Simulation summary

CuCsS (P63/mmc, #194) by DFT (PBEsol) -> bulk modulus B0 46 GPa
Al2Ir (Immm, #71) by DFT (PBEsol) -> bulk modulus B0 194 GPa
Ga3ZnHf2 (R-3m, #166) by DFT (PBEsol) -> bulk modulus B0 130 GPa
Nb3Ta2Mo (Amm2) by PET-OMat-S (machine-learned potential) -> bulk modulus B0 188 GPa